HSE06 on r2SCAN geometries run on amorphous InGaZnO4 of low density (4.75 g/cm³), Zn atom (neighbours O at 1.79, 1.82 and 2.27 Å; nearest metal Zn at 2.90 Å; 2.9 Å from the defect) at an O vacancy (charge +1; the missing O was bonded to 1 In, 1 Ga and 2 Zn; nearest metals Zn at 2.1 Å, Ga at 2.2 Å, In at 2.4 Å, Zn at 2.9 Å and Zn at 2.9 Å) (remark: a learned potential made the glass; this form is never the stable one in HSE06) finished: net s spin on the atom (in its PAW sphere) = -0.004 electrons, net p spin on the atom (in its PAW sphere) = 0.002 electrons, net d spin on the atom (in its PAW sphere) = 0.013 electrons
r2SCAN+rVV10 run on model SiOCH: methylated a-SiO₂, 2.8 Si-CH₃ nm⁻², 1.4 OH nm⁻², reaction Ru(tmm)(CO)3 → Ru(tmm)(CO)2* + CO (Ru(tmm)(CO)3 = tricarbonyl(trimethylenemethane)ruthenium) at a full inhibitor layer of butyl(dimethylamino)dimethylsilane (bound by SiMe2(nBu)(NMe2) + H* → SiC6H15* + C2H7N; 0.7 per nm²), lateral cell area: 1.45 nm² (remark: not checked against measurements; from a constrained structure, not a true saddle; one patch of a glass that a learned potential made; the slab may have a lower form) finished: transition-state energy (relative to the separated reactants) = 1.39 eV, activation barrier (from the adsorbed state) = 2.03 eV, shift of the transition-state energy by the inhibitor (inhibited less uninhibited surface, each at its best site) = 0.19 eV